Computed values

crystal & space group & case & theory & result \\
\hline
CrMoN2 & P3m1 & P3m1 order with 19% unlike pairs & MACE-MPA-0 (machine-learned potential) & formation energy -0.42 eV per atom \\
Hf3GeO8 & P-43m & -1% biaxial strain in the (111) plane & HSE06@PBE & calculated band gap 6.25 eV \\